crystal	symmetry	case	theory	remark	result
sodium orthovanadate	R3c, rhombohedral	-	r²SCAN	-	calculated smallest direct band-gap energy E_g,dir 4.18 eV
SnO grown at 450 °C (anion share 1) with Na at a doping level of 10^17.2 cm⁻³	-	-	VASP (PBEsol with hybrid band edges)	in holes, at the solubility limit	common logarithm of the doping limit per cubic centimetre 18.39
single hole in the rutile polymorph of SnO2 subjected to +1% and −3% strains	-	-	HSE with exact exchange tuned to Koopmans' condition for each design	-	polaron stabilization energy 0.264 eV; activation energy for hopping 0.355 eV; optical trap depth E_opt 1.70 eV; residual energy after hole removal 0.000 eV
NaMg4V3O12	I-42d, tetragonal	-	r²SCAN	-	density 3.41 g cm⁻³; E_compound − E_competing phases -24 meV per atom; cohesive energy per atom 5.60 eV per atom
Sr2Rh5B4	Fmmm, orthorhombic	-	r²SCAN	-	density 7.75 g cm⁻³; cohesive energy per atom 5.67 eV per atom; N(E_F) 0.432 per eV per atom
CsYZnSe3	Cmcm	(010) surface	r2SCAN+rVV10	-	ionisation energy 3.1 eV
PdAu2TiO6	C2/m, monoclinic	-	HSE06	-	calculated smallest direct band-gap energy E_g,dir 2.21 eV
aluminum arsenite	R-3, rhombohedral	-	HSE06+D3	-	calculated smallest direct band-gap energy E_g,dir 5.69 eV; density 4.15 g cm⁻³; E_compound − E_competing phases 10 meV per atom
delafossite AgScO2	R-3m	-	r2SCAN+rVV10	-	density 5.63 g cm⁻³; E_compound − E_competing phases -24 meV per atom; cohesive energy per atom 5.80 eV per atom
Si: the Si(001) surface with 1 N and 3 O added, structure 0ab369	-	-	our DFT code (PBEsol)	-	energy relative to the starting structure -4.36 eV
HgTh2N2	I4/mmm, tetragonal	-	r²SCAN	-	mean surface energy of the equilibrium morphology 0.91 J/m^2; Wulff shape flatness 1.56; elongation of the crystal's equilibrium form 1; E_f of a 5 nm nanoparticle -1.341 eV per atom
diamond (111) terminated with 2/3 H and 1/3 OH	-	-	PBEsol	-	grafting reaction energy 0.306 eV per site